Q: What does r2SCAN on HSE06 geometries give for rhenium substituting for gallium in wurtzite GaN (charge +3, spin 1/2, about Cs symmetry, nucleus: N with 1 Re at 1.86 Å and 3 Ga at 2.06 to 2.14 Å, 1.86 Å from the atom with the most spin)?
A: The N↑ − N↓ in the atom's Voronoi cell is 0.042 electrons.

Task: estimate the PBEsol on HSE06 geometries result for technetium substituting for gallium in zincblende GaP (charge -1, spin 1/2, about C3v symmetry, nucleus: P with 1 Tc at 2.33 Å and 3 Ga at 2.34 Å, 2.33 Å from the atom with the most spin).
Answer: N↑ − N↓ in the atom's Voronoi cell 0.079 electrons

Q: What does HSE06 give for a pair made of fluorine substituting for oxygen and an yttrium vacancy in C-type Y2O3 (charge -1, spin 1/2, on the Y site with 6 O at a mean 2.28 Å, about C1 symmetry, nucleus: F with 3 Y at 2.26 to 2.41 Å, part of the defect, 5.05 Å from the atom with the most spin) (remark: this charge is never the stable one)?
A: The N↑ − N↓ in the atom's Voronoi cell is 0.000 electrons.

Task: estimate the HSE06 result for beryllium substituting for carbon in 4H-SiC (P6_3mc, #186) (4H polytype, charge +3, spin 1/2, on the quasi-cubic site of C, about C1 symmetry, nucleus: Si with 3 C at 1.82 to 1.89 Å and 1 Be at 2.24 Å, 3.4 Å from the atom with the most spin).
Answer: N↑ − N↓ in the atom's Voronoi cell 0.178 electrons, s-orbital spin population in the atom's PAW sphere 0.013 electrons, spin-up minus spin-down p occupation in the atom's PAW sphere 0.073 electrons and integrated d spin density inside the atomic PAW sphere 0.009 electrons

Task: estimate the PBEsol on HSE06 geometries result for Ta on Hf's site next to Y on Hf's site in monoclinic HfO2 (P21/c) (charge +1, spin 1/2, about C1 symmetry, nucleus: Ta with 7 O at 1.90 to 2.20 Å, part of the defect, 3.71 Å from the atom with the most spin).
Answer: N↑ − N↓ in the atom's Voronoi cell -0.002 electrons

Q: What does HSE06 give for a pair made of titanium substituting for hafnium and a hafnium vacancy in tetragonal HfSiO4 (I4_1/amd, #141) (charge -1, spin 1/2, about C1 symmetry, nucleus: Si with 4 O at 1.58 to 1.66 Å, 3.21 Å from the atom with the most spin) (remark: this charge is never the stable one)?
A: The N↑ − N↓ in the atom's Voronoi cell is -0.001 electrons.

Q: What does PBEsol on HSE06 geometries give for Ga on Al's site next to Si on Al's site in α-Al2O3 (R-3c) (charge 0, spin 1/2, about C3 symmetry, nucleus: Si with 6 O at 1.81 to 1.82 Å, part of the defect, 2.9 Å from the atom with the most spin) (remark: this charge is never the stable one)?
A: The N↑ − N↓ in the atom's Voronoi cell is 0.000 electrons.

Q: What does PBEsol on HSE06 geometries give for a pair made of fluorine substituting for oxygen and an oxygen vacancy in tetragonal ZrSiO4 (I4_1/amd, #141) (charge 0, spin 1/2, about Cs symmetry, nucleus: Zr with 6 O at 2.11 to 2.27 Å and 1 F at 2.28 Å, 3.07 Å from the atom with the most spin) (remark: this charge is never the stable one)?
A: The N↑ − N↓ in the atom's Voronoi cell is 0.209 electrons.

Q: What does DD-PBE0 on HSE06 geometries give for Sc on Hf's site next to Ta on Hf's site in HfZrO4 (Pc) (polar orthorhombic phase, Hf and Zr in alternate (001) planes, charge -1, spin 1/2, about C1 symmetry, nucleus: Zr with 7 O at 2.04 to 2.26 Å, 3.44 Å from the atom with the most spin)?
A: The N↑ − N↓ in the atom's Voronoi cell is 0.011 electrons.

Q: What does r2SCAN on HSE06 geometries give for a vacancy of P next to interstitial H in zinc-blende InP (F-43m) (charge +1, spin 1/2, about Cs symmetry, nucleus: P with 4 In at 2.54 to 2.56 Å, 2.56 Å from the atom with the most spin, mean of 2 alike) (remark: this charge is never the stable one)?
A: The N↑ − N↓ in the atom's Voronoi cell is 0.077 electrons.

Q: What does r2SCAN on HSE06 geometries give for a pair made of germanium substituting for lanthanum and yttrium substituting for lanthanum in hexagonal La2O3 (charge 0, spin 1/2, about Cs symmetry, nucleus: La with 7 O at 2.38 to 2.72 Å, 3.91 Å from the atom with the most spin, mean of 2 alike) (remark: this charge is never the stable one)?
A: The N↑ − N↓ in the atom's Voronoi cell is 0.005 electrons.

Q: What does r2SCAN on HSE06 geometries give for a pair made of indium at a substitutional site and a germanium vacancy in diamond-cubic Ge (at the measured lattice, charge 0, spin 1/2, about C2h symmetry, nucleus: In with 6 Ge at 2.87 to 2.90 Å, part of the defect, 2.87 Å from the atom with the most spin) (remark: probably depends on the cell's size; sensitive to the k-mesh)?
A: The N↑ − N↓ in the atom's Voronoi cell is -0.001 electrons.

Task: estimate the PBEsol on HSE06 geometries result for a pair made of gold at a substitutional site and the chromium interstitial in Si-I (charge -1, spin 2, about Cs symmetry, nucleus: Si with 4 Si at 2.32 to 2.36 Å, 4.83 Å from the atom with the most spin) (remark: not a gapped ground state in this method; sensitive to the k-mesh).
Answer: N↑ − N↓ in the atom's Voronoi cell 0.038 electrons

Q: What does PBEsol on HSE06 geometries give for Co on Sn's site in rutile SnO2 (P42/mnm) (charge +1, spin 1, about C2v symmetry, nucleus: Sn with 6 O at 2.04 to 2.13 Å, 3.58 Å from the atom with the most spin, mean of 2 alike) (remark: the ground state is unsure; another electronic state than HSE06's; not a gapped ground state in this method)?
A: The N↑ − N↓ in the atom's Voronoi cell is 0.000 electrons.

Q: What does r2SCAN on HSE06 geometries give for a pair made of aluminum substituting for boron and beryllium substituting for boron in hexagonal BN (at the measured lattice, charge 0, spin 1/2, about C1 symmetry, nucleus: Al with 4 N at 1.75 to 2.03 Å, part of the defect, 1.79 Å from the atom with the most spin)?
A: The N↑ − N↓ in the atom's Voronoi cell is 0.006 electrons.

Q: What does r2SCAN on HSE06 geometries give for technetium substituting for silicon in β-Si3N4 (P6_3/m, #176) (charge -2, spin 1/2, about C1 symmetry, nucleus: Tc with 5 N at 1.96 to 2.45 Å, part of the defect and with the most spin)?
A: The N↑ − N↓ in the atom's Voronoi cell is 0.722 electrons.

Q: What does HSE06 give for osmium substituting for zinc in B4 ZnO (charge +1, spin 3/2, about Cs symmetry, nucleus: Os with 5 O at 1.96 to 2.25 Å, part of the defect and with the most spin) (remark: the ground state is unsure)?
A: The N↑ − N↓ in the atom's Voronoi cell is 2.206 electrons, the s-orbital spin population in the atom's PAW sphere is 0.229 electrons, the spin-up minus spin-down p occupation in the atom's PAW sphere is 0.025 electrons, the integrated d spin density inside the atomic PAW sphere is 2.018 electrons and the f component of the site's PAW-sphere spin magnetisation is -0.005 electrons.

Q: What does HSE06 give for Pd on Ti's site in rutile TiO2 (P42/mnm) (charge +1, spin 1/2, about C1 symmetry, nucleus: Ti with 6 O at 1.80 to 2.16 Å, 2.16 Å from the atom with the most spin) (remark: a lower, rearranged state exists)?
A: The N↑ − N↓ in the atom's Voronoi cell is -0.015 electrons, the s-orbital spin population in the atom's PAW sphere is -0.001 electrons, the spin-up minus spin-down p occupation in the atom's PAW sphere is -0.003 electrons and the integrated d spin density inside the atomic PAW sphere is -0.013 electrons.

Q: What does HSE06 give for a pair made of tin substituting for gallium and zinc substituting for gallium in beta-Ga2O3 (C2/m, #12) (charge +1, spin 1/2, on the Ga site with 4 O at a mean 1.84 Å and the Ga site with 6 O at a mean 2.00 Å, about Cs symmetry, nucleus: Ga with 6 O at 1.88 to 2.10 Å, 4.36 Å from the atom with the most spin, mean of 2 alike)?
A: The N↑ − N↓ in the atom's Voronoi cell is 0.000 electrons.

Task: estimate the PBEsol on HSE06 geometries result for a pair made of aluminum substituting for magnesium and scandium substituting for magnesium in B1 MgO (charge +1, spin 1/2, about C2v symmetry, nucleus: Sc with 6 O at 2.13 to 2.20 Å, part of the defect and with the most spin).
Answer: N↑ − N↓ in the atom's Voronoi cell 0.403 electrons

Task: estimate the r2SCAN on HSE06 geometries result for a pair made of carbon substituting for oxygen and yttrium substituting for zirconium in m-ZrO2 (charge 0, spin 1/2, on the O site with 3 Zr at a mean 2.09 Å, about C1 symmetry, nucleus: C with 1 O at 1.44 Å, 2 Zr at 2.15 to 2.25 Å and 1 Y at 2.87 Å, part of the defect and with the most spin).
Answer: N↑ − N↓ in the atom's Voronoi cell 0.696 electrons

Q: What does HSE06 give for Ga on Si's site next to Mg on Si's site in alpha-quartz SiO2 (P3221) (charge 0, spin 1/2, about C1 symmetry, nucleus: Si with 4 O at 1.60 to 1.62 Å, 3.58 Å from the atom with the most spin)?
A: The N↑ − N↓ in the atom's Voronoi cell is 0.000 electrons.

Q: What does DD-PBE0 on HSE06 geometries give for a pair made of silicon substituting for arsenic and silicon substituting for arsenic in cubic GaAs (charge -1, spin 1/2, about C2v symmetry, nucleus: Ga with 1 Si at 2.41 Å and 3 As at 2.46 to 2.49 Å, 2.41 Å from the atom with the most spin, mean of 2 alike) (remark: probably depends on the cell's size)?
A: The N↑ − N↓ in the atom's Voronoi cell is 0.035 electrons.

Task: estimate the HSE06 result for C on N's site next to C on N's site in wurtzite AlN (P63mc) (charge -1, spin 1/2, about Cs symmetry, nucleus: Al with 3 N at 1.90 to 1.91 Å and 1 C at 1.96 Å, 4.71 Å from the atom with the most spin).
Answer: N↑ − N↓ in the atom's Voronoi cell 0.049 electrons, s-orbital spin population in the atom's PAW sphere 0.008 electrons, spin-up minus spin-down p occupation in the atom's PAW sphere 0.022 electrons and integrated d spin density inside the atomic PAW sphere 0.008 electrons